Relaxed structures from a DFT study of these cases:
- B on Si's site with added H near the interface of SiO2 on Si(001) (model 3)
- B on Si's site near the interface of SiO2 on Si(001) (model 3)

They can include metastable forms and reference structures, such as a clean host or a free molecule. Learned potentials proposed many of the starting structures, and made any amorphous part.

A periodic cell (BH7O69Si132, charge -2), relaxed in r2SCAN:
209
Lattice="10.8886 0 0 0 10.8886 0 0.5359 0.1607 30.0152" pbc="T T T"
O 2.822 8.187 0.147
O 8.328 2.699 0.243
Si 4.417 4.105 0.638
Si 1.67 7.095 0.615
Si 3.941 9.31 0.634
Si 1.302 1.286 0.719
Si 7.257 1.559 0.783
Si 9.441 3.769 0.841
Si 7.468 7.377 0.776
Si 9.158 9.1 0.753
Si 2.833 5.404 1.855
Si 2.84 0.03 1.979
Si 8.335 5.515 1.98
Si 0.106 8.203 1.981
Si 5.589 8.206 1.95
Si 5.688 2.77 2.067
Si 8.311 10.841 2.106
Si 0.051 2.608 2.181
Si 4.238 1.383 3.342
Si 1.5 4.079 3.33
Si 4.234 6.759 3.275
Si 6.996 4.161 3.418
Si 9.727 6.786 3.391
Si 1.469 9.563 3.364
Si 6.852 9.562 3.422
Si 9.641 1.261 3.534
Si 2.867 2.736 4.709
Si 5.568 5.468 4.743
Si 2.866 8.149 4.656
Si 8.29 8.163 4.708
Si 5.545 0.039 4.78
Si 8.307 2.732 4.78
Si 0.176 5.428 4.75
Si 0.157 10.844 4.835
Si 1.517 1.374 6.113
Si 6.928 1.387 6.133
Si 4.218 4.093 6.099
Si 9.697 4.071 6.12
Si 1.531 6.809 6.086
Si 6.94 6.823 6.105
Si 4.189 9.517 6.084
Si 9.641 9.491 6.132
Si 8.308 5.435 7.448
Si 0.157 2.715 7.495
Si 5.576 2.746 7.477
Si 2.868 5.454 7.477
Si 0.139 8.137 7.459
Si 5.574 8.191 7.466
Si 2.855 10.886 7.465
Si 8.298 10.892 7.481
Si 4.218 1.374 8.813
Si 1.517 4.079 8.85
Si 6.955 4.091 8.841
Si 4.231 6.82 8.846
Si 9.672 6.776 8.818
Si 1.479 9.525 8.819
Si 9.662 1.36 8.856
Si 6.924 9.549 8.851
Si 5.573 0.066 10.201
Si 2.901 2.731 10.208
Si 8.3 2.726 10.227
Si 11.009 5.409 10.196
Si 5.605 5.458 10.2
Si 8.294 8.134 10.156
Si 2.847 8.189 10.194
Si 11.027 10.874 10.204
Si 1.52 1.368 11.54
Si 1.498 6.769 11.525
Si 9.619 9.499 11.515
Si 4.205 9.595 11.538
Si 6.886 1.43 11.62
Si 4.296 4.074 11.587
Si 9.65 4.091 11.609
Si 6.987 6.779 11.582
Si 10.947 8.074 12.84
Si 5.586 8.211 12.82
Si 11.021 2.673 12.893
Si 2.92 5.455 12.884
Si 8.261 10.876 12.853
Si 8.19 5.316 13.046
Si 2.883 10.956 12.958
Si 5.726 2.931 13.112
Si 1.435 9.452 14.11
Si 9.483 1.433 14.187
Si 1.562 4.051 14.201
B 6.959 4.191 14.236
Si 4.32 6.852 14.217
Si 9.626 6.751 14.317
Si 6.894 9.529 14.25
Si 4.257 1.472 14.381
Si 10.847 10.786 15.311
Si 5.88 5.534 15.468
Si 2.832 8.176 15.478
Si 11.109 5.382 15.573
Si 8.243 8.17 15.65
Si 7.985 3.102 15.686
Si 5.596 10.917 15.676
Si 3.028 2.986 15.766
O 1.053 0.851 16.097
Si 10.024 3.665 16.734
H 7.212 3.973 16.778
Si 4.28 4.625 16.81
Si 1.821 6.563 16.838
Si 9.399 9.774 16.849
Si 7.263 1.221 16.911
Si 4.023 9.613 16.863
Si 0.743 2.019 17.173
O 2.246 2.651 17.231
Si 6.884 6.992 17.177
O 8.39 0.093 17.361
O 3.099 5.662 17.352
H 3.124 10.518 17.638
H 9.835 4.105 18.141
O 5.028 4.051 18.151
O 1.086 7.197 18.162
O 10.01 9.026 18.2
O 6.742 1.932 18.312
Si 5.394 8.453 18.318
O 11.155 1.252 18.529
Si 6.341 3.413 18.85
O 9.558 6.469 18.95
Si 10.629 7.691 18.893
O 7.602 4.428 19.105
Si 7.988 6.014 19.121
O 6.027 9.725 19.208
O 4.76 7.468 19.5
Si 10.881 1.23 20.101
O 5.793 3.14 20.358
O 11.077 8.122 20.4
O 9.295 1.14 20.482
O 4.688 0.754 20.698
O 0.607 2.583 20.713
O 7.721 6.41 20.718
Si 5.658 10.351 20.657
O 0.684 10.776 20.72
O 3.216 2.868 21.036
Si 4.552 7.64 21.092
Si 4.715 2.304 21.181
Si 10.942 9.42 21.343
O 1.592 4.926 21.387
O 7.026 10.822 21.366
O 3.027 7.237 21.464
O 4.893 9.178 21.495
Si 8.583 0.198 21.595
Si 1.755 3.304 21.569
O 9.36 9.667 21.62
O 5.495 6.669 21.977
Si 7.004 6.12 22.136
Si 2.324 6.046 22.29
O 6.985 4.553 22.598
O 5.221 2.481 22.728
O 0.793 9.151 22.755
O 8.749 0.901 23.041
O 1.487 2.833 23.095
O 3.462 5.225 23.104
O 1.332 6.668 23.405
O 7.688 6.947 23.366
Si 6.209 3.477 23.537
H 1.984 3.241 23.81
Si 0.663 8.044 23.916
O 10.015 7.737 24.235
O 7.227 2.555 24.398
Si 8.098 1.194 24.475
O 5.344 4.321 24.627
Si 3.937 5.099 24.628
Si 8.579 7.208 24.683
O 7.186 10.805 24.936
O 2.765 4.208 25.324
O 4.081 6.555 25.308
O 1.357 8.587 25.259
O 9.328 1.436 25.504
O 8.737 5.81 25.511
O 7.961 8.356 25.663
O 5.443 8.825 25.733
H 2.828 10.565 25.834
Si 6.893 9.548 25.924
O 0.771 2.684 26.163
Si 4.551 7.642 26.412
Si 2.138 9.406 26.41
Si 10.164 2.226 26.63
Si 2.051 3.56 26.617
O 9.365 3.602 26.977
Si 8.983 5.183 26.983
O 3.241 8.368 27.036
O 3.135 2.604 27.336
O 5.311 4.136 27.411
O 6.944 10.163 27.432
O 5.404 6.818 27.529
O 1.09 9.938 27.528
O 1.646 4.769 27.601
O 5.39 1.428 27.734
O 10.201 6.017 27.686
O 7.616 5.358 27.822
O 10.355 1.173 27.856
Si 4.589 2.804 28.012
Si 6.033 5.432 28.097
Si 6.164 0.214 28.498
Si 0.587 5.517 28.565
Si 11.038 10.759 28.561
O 9.936 9.742 29.187
O 1.382 6.718 29.296
O 5.102 10.178 29.299
H 7.719 7.302 29.356
O 7.22 0.916 29.49
O 4.444 3.099 29.597
O 10.908 4.436 29.611
O 5.776 5.345 29.7
O 1 0.346 29.844
H 2.37 2.406 29.762

A periodic cell (BH7O69Si132, charge -2), relaxed in r2SCAN:
209
Lattice="10.8886 0 0 0 10.8886 0 0.5359 0.1607 30.0152" pbc="T T T"
O 2.825 8.17 0.148
O 8.337 2.679 0.242
Si 1.672 7.084 0.631
Si 3.941 9.291 0.646
Si 1.306 1.265 0.744
Si 4.411 4.1 0.661
Si 7.259 1.549 0.793
Si 9.449 3.745 0.849
Si 7.471 7.356 0.791
Si 9.15 9.081 0.763
Si 2.829 5.392 1.867
Si 8.345 5.49 1.98
Si 0.1 8.188 1.982
Si 5.588 8.186 1.952
Si 2.844 10.892 1.989
Si 5.691 2.755 2.07
Si 8.305 10.82 2.108
Si 0.054 2.588 2.192
Si 4.246 1.359 3.341
Si 1.505 4.055 3.335
Si 4.237 6.738 3.279
Si 7.008 4.133 3.417
Si 9.733 6.761 3.39
Si 1.471 9.535 3.367
Si 6.853 9.535 3.423
Si 9.641 1.234 3.533
Si 2.867 8.12 4.648
Si 2.873 2.707 4.697
Si 0.177 5.397 4.744
Si 5.573 5.437 4.727
Si 8.293 8.133 4.688
Si 8.309 2.702 4.771
Si 0.155 10.813 4.825
Si 5.545 10.9 4.772
Si 1.52 1.343 6.095
Si 6.931 1.354 6.124
Si 9.701 4.035 6.111
Si 4.223 4.064 6.083
Si 1.534 6.777 6.076
Si 6.947 6.788 6.085
Si 4.189 9.486 6.071
Si 9.641 9.454 6.115
Si 8.313 5.4 7.428
Si 0.138 8.104 7.44
Si 5.571 8.14 7.432
Si 2.853 10.852 7.442
Si 0.166 2.68 7.474
Si 5.578 2.714 7.454
Si 2.875 5.42 7.455
Si 8.298 10.846 7.461
Si 4.22 1.336 8.783
Si 9.671 1.317 8.822
Si 1.538 4.037 8.83
Si 6.961 4.054 8.814
Si 9.682 6.734 8.8
Si 4.23 6.784 8.828
Si 1.486 9.485 8.797
Si 6.928 9.474 8.816
Si 8.289 8.064 10.14
Si 5.563 10.877 10.133
Si 2.92 2.691 10.191
Si 8.31 2.682 10.177
Si 5.603 5.418 10.173
Si 11.036 5.374 10.166
Si 2.848 8.15 10.177
Si 11.028 10.832 10.171
Si 1.537 1.315 11.503
Si 6.883 1.345 11.509
Si 1.513 6.731 11.524
Si 9.637 9.428 11.471
Si 4.198 9.561 11.519
Si 4.318 4.032 11.574
Si 9.664 4.053 11.551
Si 6.977 6.712 11.58
Si 11.074 2.669 12.831
Si 10.934 8.021 12.834
Si 5.587 8.179 12.791
Si 8.232 10.788 12.761
Si 2.946 5.421 12.884
Si 2.866 10.908 12.95
Si 5.748 2.78 13.002
Si 8.209 5.227 12.996
Si 9.62 1.248 14.017
B 7.149 3.833 14.066
Si 1.411 9.401 14.119
Si 1.563 4.048 14.201
Si 4.259 6.916 14.209
Si 6.879 9.505 14.226
Si 4.248 1.448 14.338
Si 9.578 6.704 14.295
H 6.5 4.553 14.911
Si 8.299 2.68 15.268
Si 10.883 10.721 15.354
Si 2.796 8.163 15.521
Si 11.069 5.377 15.554
Si 8.251 8.183 15.621
Si 5.572 10.902 15.635
Si 3.064 3.008 15.736
Si 5.65 5.976 15.797
O 1.054 0.85 16.092
Si 10.009 3.601 16.631
Si 7.27 1.212 16.794
Si 4.162 4.699 16.913
Si 1.733 6.554 16.877
Si 3.992 9.642 16.864
Si 9.371 9.784 16.861
Si 0.775 2.028 17.166
O 2.291 2.63 17.201
Si 6.889 7.26 17.309
O 8.347 10.979 17.365
O 2.874 5.556 17.506
H 3.087 10.599 17.564
H 9.556 3.978 17.988
O 6.762 2.085 18.096
O 4.948 4.047 18.197
O 1.011 7.275 18.156
O 9.908 9.045 18.242
Si 5.378 8.641 18.41
O 11.163 1.288 18.53
Si 6.288 3.433 18.841
O 7.505 4.513 18.927
O 9.529 6.459 18.945
Si 10.56 7.719 18.918
Si 7.942 6.078 19.12
O 5.923 9.937 19.298
O 4.779 7.601 19.567
Si 10.89 1.282 20.107
O 5.873 3.053 20.354
O 11.001 8.151 20.425
O 9.303 1.234 20.51
O 0.658 2.629 20.69
O 7.714 6.372 20.732
O 0.655 10.806 20.716
Si 5.613 10.457 20.791
O 4.581 0.807 20.873
O 3.263 3.042 20.982
Si 4.704 2.381 21.228
Si 4.576 7.709 21.165
O 1.573 5.003 21.416
Si 10.889 9.466 21.353
O 7 10.981 21.424
O 3.046 7.299 21.511
Si 8.573 0.3 21.625
Si 1.784 3.382 21.552
O 4.941 9.227 21.623
O 9.308 9.745 21.615
O 5.515 6.701 22.012
Si 7.021 6.142 22.173
Si 2.325 6.107 22.327
O 7.003 4.579 22.637
O 5.182 2.598 22.767
O 0.743 9.201 22.76
O 8.768 0.976 23.078
O 1.56 2.845 23.061
O 3.456 5.27 23.132
O 1.333 6.735 23.432
O 7.737 6.978 23.37
Si 6.206 3.536 23.596
H 2.027 3.256 23.796
Si 0.664 8.112 23.944
O 10.03 7.788 24.303
O 7.194 2.572 24.439
Si 8.083 1.218 24.511
O 5.356 4.408 24.668
Si 3.918 5.134 24.662
Si 8.593 7.234 24.717
O 7.174 10.81 24.925
O 1.398 8.685 25.247
O 2.764 4.195 25.322
O 4.021 6.585 25.349
O 8.747 5.83 25.529
O 9.296 1.444 25.555
O 7.943 8.371 25.681
O 5.428 8.831 25.741
Si 6.874 9.564 25.933
H 2.862 10.633 25.909
O 0.756 2.682 26.163
Si 4.53 7.665 26.446
Si 2.152 9.466 26.444
Si 2.034 3.562 26.621
Si 10.154 2.237 26.666
O 9.363 3.62 26.995
Si 8.973 5.199 27.008
O 3.234 8.409 27.072
O 3.113 2.612 27.353
O 5.283 4.143 27.426
O 6.927 10.186 27.43
O 5.384 6.826 27.547
O 1.075 9.969 27.54
O 1.617 4.786 27.576
O 5.365 1.432 27.75
O 10.18 6.032 27.725
O 7.59 5.363 27.816
O 10.352 1.194 27.894
Si 4.567 2.809 28.033
Si 6.011 5.436 28.115
Si 6.147 0.221 28.514
Si 0.578 5.514 28.581
Si 11.022 10.767 28.593
O 9.922 9.738 29.194
O 1.389 6.703 29.308
O 5.098 10.168 29.309
H 7.718 7.273 29.372
O 7.212 0.921 29.493
O 4.425 3.103 29.614
O 10.917 4.412 29.613
O 5.768 5.34 29.716
H 2.373 2.372 29.774
O 0.983 0.331 29.88

A periodic cell (BH7O69Si132, charge -1, net moment 1 μB), relaxed in r2SCAN:
209
Lattice="10.8886 0 0 0 10.8886 0 0.5359 0.1607 30.0152" pbc="T T T"
O 2.815 8.198 0.15
O 8.321 2.709 0.247
Si 4.413 4.11 0.635
Si 1.663 7.104 0.611
Si 3.936 9.319 0.63
Si 1.295 1.297 0.719
Si 7.253 1.565 0.782
Si 9.433 3.779 0.84
Si 7.46 7.387 0.779
Si 9.153 9.108 0.756
Si 2.827 5.414 1.851
Si 2.835 0.041 1.976
Si 8.327 5.525 1.981
Si 0.101 8.212 1.981
Si 5.581 8.218 1.951
Si 5.683 2.778 2.067
Si 8.306 10.852 2.108
Si 0.043 2.62 2.182
Si 4.231 1.395 3.34
Si 1.492 4.092 3.327
Si 4.225 6.77 3.272
Si 6.987 4.172 3.418
Si 9.719 6.798 3.39
Si 1.462 9.576 3.36
Si 6.844 9.575 3.421
Si 9.632 1.276 3.536
Si 2.86 2.749 4.705
Si 0.169 5.441 4.749
Si 5.559 5.481 4.74
Si 2.858 8.162 4.653
Si 8.283 8.177 4.705
Si 5.537 0.053 4.779
Si 8.296 2.747 4.782
Si 0.15 10.857 4.832
Si 1.509 1.389 6.109
Si 6.915 1.402 6.134
Si 4.208 4.107 6.096
Si 9.688 4.088 6.12
Si 1.521 6.825 6.083
Si 6.931 6.838 6.102
Si 4.179 9.531 6.081
Si 9.632 9.506 6.127
Si 8.299 5.455 7.448
Si 0.149 2.729 7.489
Si 5.562 2.764 7.478
Si 2.859 5.469 7.472
Si 5.564 8.206 7.462
Si 11.018 8.155 7.456
Si 2.845 10.901 7.461
Si 8.288 10.906 7.476
Si 4.2 1.39 8.815
Si 9.654 1.375 8.848
Si 1.506 4.095 8.845
Si 6.946 4.108 8.835
Si 4.222 6.835 8.838
Si 9.664 6.8 8.818
Si 1.471 9.541 8.815
Si 6.913 9.566 8.847
Si 5.56 0.082 10.195
Si 2.883 2.749 10.213
Si 8.293 2.741 10.215
Si 11.002 5.43 10.188
Si 5.597 5.475 10.193
Si 2.839 8.204 10.186
Si 8.281 8.156 10.159
Si 11.015 10.891 10.2
Si 1.505 1.373 11.547
Si 1.491 6.786 11.517
Si 9.619 9.517 11.519
Si 4.192 9.611 11.53
Si 6.871 1.455 11.606
Si 4.288 4.094 11.578
Si 9.633 4.117 11.594
Si 6.973 6.797 11.579
Si 10.939 8.081 12.839
Si 5.574 8.232 12.813
Si 8.213 10.877 12.847
Si 11.03 2.735 12.889
Si 2.916 5.474 12.873
Si 2.875 0.078 12.96
Si 8.183 5.336 13.037
Si 5.711 2.943 13.1
Si 9.582 1.347 14.125
Si 1.444 9.441 14.104
Si 1.581 4.077 14.214
B 6.954 4.199 14.22
Si 4.31 6.871 14.202
Si 9.625 6.756 14.316
Si 6.879 9.526 14.267
Si 4.257 1.478 14.373
Si 5.872 5.565 15.428
Si 10.888 10.745 15.372
Si 2.835 8.181 15.497
Si 8.053 3.045 15.61
Si 11.121 5.403 15.576
Si 8.243 8.166 15.648
Si 5.576 10.917 15.68
Si 3.046 2.987 15.761
O 1.099 0.812 16.132
Si 10.086 3.634 16.689
H 7.431 3.89 16.737
Si 4.297 4.63 16.786
Si 7.26 1.19 16.905
Si 1.835 6.561 16.861
Si 4.021 9.614 16.886
Si 9.397 9.747 16.874
Si 0.794 1.999 17.194
O 2.292 2.637 17.235
Si 6.89 6.989 17.177
O 3.119 5.656 17.354
O 8.387 10.96 17.361
H 3.125 10.515 17.667
O 5.093 4.037 18.087
H 9.771 4.014 18.086
O 1.098 7.185 18.183
O 10.006 8.994 18.212
O 6.768 1.932 18.291
Si 5.397 8.446 18.331
O 11.168 1.258 18.542
Si 6.341 3.387 18.874
O 9.567 6.431 18.936
Si 10.632 7.663 18.914
O 7.607 4.402 19.058
Si 7.995 5.991 19.12
O 6.032 9.717 19.211
O 4.761 7.454 19.497
Si 10.884 1.216 20.12
O 5.77 3.131 20.356
O 11.063 8.097 20.418
O 9.294 1.121 20.479
O 4.69 0.743 20.694
O 0.605 2.565 20.737
O 7.722 6.369 20.709
Si 5.659 10.338 20.666
O 0.683 10.75 20.713
O 3.208 2.852 21.048
Si 4.549 7.624 21.094
Si 4.703 2.285 21.199
O 1.586 4.912 21.406
Si 10.939 9.403 21.358
O 7.027 10.812 21.369
O 3.025 7.216 21.455
O 4.889 9.163 21.491
Si 8.584 0.187 21.605
Si 1.751 3.291 21.596
O 9.357 9.654 21.627
O 5.501 6.654 21.965
Si 7.005 6.1 22.139
Si 2.326 6.034 22.303
O 6.979 4.534 22.593
O 5.227 2.461 22.733
O 0.796 9.139 22.764
O 8.753 0.899 23.042
O 1.491 2.816 23.119
O 3.471 5.216 23.106
O 1.345 6.665 23.42
O 7.692 6.933 23.357
Si 6.21 3.463 23.548
H 1.967 3.238 23.841
Si 0.663 8.036 23.931
O 10.014 7.719 24.228
O 7.233 2.546 24.403
Si 8.106 1.187 24.482
O 5.343 4.308 24.632
Si 3.94 5.095 24.635
Si 8.577 7.196 24.683
O 7.195 10.796 24.935
O 2.761 4.212 25.329
O 4.094 6.552 25.305
O 1.342 8.586 25.275
O 9.338 1.432 25.505
O 8.727 5.799 25.509
O 7.958 8.347 25.657
O 5.443 8.826 25.734
H 2.825 10.56 25.837
Si 6.895 9.543 25.926
O 0.772 2.689 26.17
Si 4.554 7.641 26.413
Si 2.137 9.404 26.42
Si 10.166 2.226 26.635
Si 2.053 3.562 26.626
O 9.36 3.597 26.982
Si 8.981 5.179 26.983
O 3.241 8.361 27.037
O 3.14 2.604 27.338
O 5.314 4.14 27.415
O 6.948 10.161 27.433
O 5.408 6.821 27.532
O 1.097 9.939 27.544
O 1.654 4.768 27.615
O 5.398 1.432 27.733
O 10.205 6.016 27.674
O 7.62 5.362 27.832
O 10.356 1.175 27.862
Si 4.593 2.806 28.012
Si 6.036 5.436 28.1
Si 6.167 0.215 28.495
Si 0.586 5.523 28.563
Si 11.038 10.761 28.568
O 9.932 9.746 29.192
O 1.374 6.729 29.296
O 5.1 10.183 29.298
H 7.712 7.31 29.359
O 7.22 0.915 29.495
O 4.444 3.1 29.599
O 10.901 4.451 29.617
O 5.775 5.35 29.704
H 2.36 2.418 29.762
O 0.99 0.351 29.857

A periodic cell (BH7O69Si132, charge -1, net moment 1 μB), relaxed in r2SCAN:
209
Lattice="10.8886 0 0 0 10.8886 0 0.5359 0.1607 30.0152" pbc="T T T"
O 8.326 2.7 0.246
O 2.819 8.187 0.152
Si 4.413 4.103 0.639
Si 1.667 7.094 0.613
Si 3.938 9.309 0.635
Si 1.298 1.283 0.724
Si 7.256 1.558 0.779
Si 9.439 3.77 0.84
Si 7.464 7.374 0.781
Si 9.153 9.097 0.756
Si 2.83 5.404 1.855
Si 2.838 0.028 1.982
Si 8.332 5.513 1.983
Si 0.103 8.201 1.981
Si 5.585 8.206 1.952
Si 5.686 2.766 2.066
Si 8.307 10.842 2.105
Si 0.049 2.611 2.183
Si 4.238 1.382 3.34
Si 1.498 4.08 3.33
Si 4.23 6.758 3.275
Si 6.992 4.156 3.418
Si 9.725 6.785 3.392
Si 1.465 9.562 3.364
Si 6.849 9.563 3.42
Si 9.636 1.262 3.531
Si 2.867 2.736 4.705
Si 5.563 5.464 4.739
Si 2.862 8.147 4.656
Si 8.287 8.165 4.705
Si 5.543 0.038 4.78
Si 8.304 2.731 4.783
Si 0.174 5.427 4.752
Si 0.151 10.844 4.832
Si 1.514 1.374 6.103
Si 6.923 1.386 6.135
Si 4.211 4.094 6.099
Si 9.698 4.07 6.122
Si 1.527 6.81 6.088
Si 6.939 6.819 6.096
Si 4.188 9.513 6.081
Si 9.635 9.493 6.13
Si 8.309 5.441 7.444
Si 0.165 2.714 7.492
Si 5.57 2.749 7.475
Si 2.862 5.454 7.482
Si 0.134 8.14 7.457
Si 5.569 8.177 7.458
Si 2.846 10.882 7.452
Si 8.292 10.889 7.483
Si 4.199 1.374 8.797
Si 9.668 1.36 8.846
Si 6.95 4.101 8.828
Si 9.673 6.779 8.82
Si 1.48 9.524 8.813
Si 6.921 9.529 8.843
Si 1.515 4.08 8.862
Si 4.23 6.815 8.851
Si 2.908 2.73 10.217
Si 8.31 2.748 10.197
Si 11.004 5.415 10.206
Si 5.608 5.454 10.207
Si 8.289 8.123 10.164
Si 2.844 8.187 10.193
Si 5.542 10.931 10.16
Si 11.028 10.875 10.192
Si 1.516 1.365 11.532
Si 6.888 1.411 11.516
Si 1.514 6.761 11.532
Si 9.642 9.482 11.503
Si 4.189 9.599 11.542
Si 4.324 4.056 11.6
Si 9.624 4.111 11.62
Si 6.977 6.775 11.6
Si 10.957 8.068 12.842
Si 5.578 8.22 12.819
Si 8.23 10.854 12.792
Si 11.048 2.717 12.869
Si 2.938 5.446 12.895
Si 2.863 0.075 12.964
Si 8.173 5.332 13.092
Si 5.749 2.915 13.263
H 6.76 1.712 13.568
Si 9.539 1.38 14.084
Si 1.426 9.457 14.117
Si 1.554 4.079 14.224
Si 4.319 6.866 14.221
Si 6.872 9.555 14.243
Si 9.621 6.776 14.327
Si 4.184 1.476 14.425
B 6.982 4.223 14.376
Si 8.207 2.856 15.396
Si 10.859 10.784 15.359
Si 5.868 5.596 15.512
Si 2.827 8.189 15.496
Si 11.09 5.407 15.588
Si 8.238 8.212 15.637
Si 5.562 10.931 15.678
Si 2.997 3.006 15.794
O 1.044 0.892 16.104
Si 10.012 3.657 16.706
Si 4.25 4.654 16.822
Si 7.26 1.238 16.852
Si 1.801 6.586 16.859
Si 4.001 9.634 16.889
Si 9.38 9.797 16.876
Si 0.737 2.041 17.208
Si 6.875 7.075 17.188
O 2.236 2.677 17.268
O 8.364 0.116 17.364
O 3.074 5.682 17.377
H 3.087 10.549 17.632
O 5.011 4.059 18.143
H 9.672 4.051 18.089
O 6.747 2.03 18.197
O 1.069 7.236 18.17
O 9.974 9.04 18.22
Si 5.376 8.497 18.35
O 11.128 1.25 18.537
Si 6.304 3.43 18.866
O 7.555 4.468 18.934
O 9.547 6.47 18.927
Si 10.606 7.706 18.909
Si 7.969 6.046 19.096
O 6.013 9.766 19.227
O 4.768 7.489 19.518
Si 10.881 1.239 20.12
O 5.826 3.125 20.37
O 11.043 8.127 20.416
O 9.296 1.168 20.507
O 4.675 0.772 20.718
O 0.636 2.591 20.697
O 7.71 6.349 20.701
Si 5.652 10.373 20.689
O 0.676 10.776 20.723
O 3.24 2.92 21.02
Si 4.557 7.652 21.115
Si 4.716 2.318 21.205
O 1.588 4.943 21.4
Si 10.927 9.429 21.362
O 7.022 10.86 21.378
O 3.032 7.246 21.474
O 4.899 9.19 21.519
Si 8.58 0.224 21.621
Si 1.77 3.322 21.569
O 9.346 9.687 21.634
O 5.509 6.678 21.982
Si 7.01 6.109 22.145
Si 2.326 6.058 22.308
O 6.982 4.547 22.611
O 5.22 2.493 22.744
O 0.787 9.158 22.764
O 8.747 0.924 23.063
O 1.514 2.82 23.083
O 3.467 5.233 23.111
O 7.719 6.945 23.348
O 1.34 6.684 23.421
Si 6.207 3.484 23.568
H 1.985 3.233 23.814
Si 0.667 8.058 23.935
O 10.022 7.745 24.255
O 7.218 2.557 24.427
Si 8.09 1.196 24.501
O 5.34 4.335 24.644
Si 3.927 5.104 24.642
Si 8.584 7.207 24.687
O 7.176 10.801 24.936
O 2.755 4.2 25.319
O 4.061 6.557 25.324
O 1.367 8.614 25.266
O 9.316 1.428 25.532
O 8.733 5.808 25.511
O 7.947 8.351 25.656
O 5.432 8.822 25.735
Si 6.882 9.544 25.926
H 2.841 10.582 25.864
O 0.764 2.68 26.166
Si 4.541 7.644 26.425
Si 2.144 9.422 26.429
Si 10.159 2.227 26.647
Si 2.043 3.557 26.619
O 9.362 3.605 26.986
Si 8.978 5.186 26.986
O 3.237 8.374 27.054
O 3.13 2.605 27.34
O 5.305 4.137 27.417
O 6.937 10.16 27.432
O 5.397 6.819 27.537
O 1.089 9.948 27.543
O 1.639 4.77 27.598
O 5.386 1.428 27.736
O 10.195 6.023 27.688
O 7.611 5.362 27.823
O 10.355 1.183 27.88
Si 4.583 2.804 28.015
Si 6.028 5.433 28.101
Si 6.16 0.214 28.498
Si 0.583 5.52 28.563
Si 11.032 10.761 28.575
O 9.928 9.739 29.192
O 1.381 6.719 29.296
O 5.1 10.179 29.304
H 7.715 7.295 29.361
O 7.22 0.915 29.488
O 4.437 3.097 29.602
O 10.907 4.441 29.614
O 5.775 5.343 29.706
H 2.363 2.396 29.759
O 0.985 0.337 29.87
